When Cu interstitial in hydrogenated amorphous silicon carbonitride (a-SiCN:H, 21 at.% H) (total charge 0, sample mean over the set of cells) is calculated with DD-PBE0 on r²SCAN geometries (remark: not checked against measurements; the glass is a bond-switching model; charge or spin leaves the guest in some cells; the guest binds to a flaw of the glass in some cells; may be too low, as a lower state was found), the barrier to diffuse 10 Å from its lowest-energy site is 1.62 eV.
When an added ruthenium atom in amorphous SiO2 with OH/Si = 1/6 (total charge +1, sample mean over the set of cells) is calculated with r²SCAN+rVV10 on r²SCAN geometries (remark: not checked against measurements; the glass is a bond-switching model; an electronic state is unsure), the barrier to diffuse 10 Å from its lowest-energy site is 1.43 eV.
When an extra Mo atom in amorphous HfAl2O5 (charge 0, mean over cells) is calculated with HSE06 on r²SCAN geometries (remark: not checked against measurements; a learned potential made the glass; a saddle is unconfirmed; a lower path may be missing), the barrier to diffuse 10 Å from its lowest-energy site is 3.35 eV.
When a single interstitial Mo atom in a-TiO2 (total charge +6, sample mean over the set of cells) is calculated with r2SCAN meta-GGA (remark: not checked against measurements; a learned potential made the glass; a saddle is unconfirmed; a lower path may be missing), the barrier to diffuse 10 Å from its lowest-energy site is 5.70 eV.